{"compound": "Zn₃SiO₅", "space_group": "R3m, #160", "method": "PBE+D3(BJ)", "remark": "doubtful: it includes the strain energy of another functional's geometry", "formation energy from the elements [eV atom⁻¹]": -1.68}
{"compound": "BiTaC₂", "space_group": "R3m, #160", "method": "MACE-MPA-0+D3(BJ) (machine-learned potential)", "remark": "doubtful: it relaxed to a cell whose proportions differ from the given one's by over 8%", "formation energy from the elements [eV atom⁻¹]": 0.69}
{"compound": "TiTaSi4", "space_group": "F222", "system": "at 8 GPa", "method": "MACE-MPA-0 (machine-learned potential)", "average volume per atom [Å3/atom]": 13.8}
{"compound": "FeCrSi₂", "space_group": "P2₁, #4", "system": "[100] axis strained uniaxially by -1.5%", "method": "GGA-PBEsol", "electronic density of states near the Fermi level (within about 0.2 eV) [states/eV per atom]": 0.916, "degree of spin polarisation around EF [%]": 6.34, "maximum atom-resolved spin moment [Bohr magnetons]": 0.340, "strain-induced change in total energy [meV per atom]": 2.344, "tension-positive uniaxial stress [GPa]": -4.581}
{"compound": "P₂Se₃", "system": "ultrathin sheet, in-plane uniaxial ε = +2%, ⊥ shortest lattice translation", "method": "HSEsol", "calculated band-gap energy [eV]": 2.57}
{"compound": "Pb₂SeSO₆", "space_group": "Pm, #6", "system": "(010) in-plane biaxial strain of +2%", "method": "GGA-PBEsol", "distance from lead to the furthest atom in its first coordination sphere [Å]": 2.998, "strain perpendicular to the (010) plane [%]": -1.223}
{"compound": "Cd₈S₇Se", "space_group": "P3m1, #156", "method": "GGA-PBEsol", "CBM effective mass [m_0]": 0.10}
{"compound": "CdNiCl₄", "space_group": "C2/m, #12", "system": "[010] axis strained uniaxially by -2.4%", "method": "PBE0", "calculated band-gap energy [eV]": 5.05}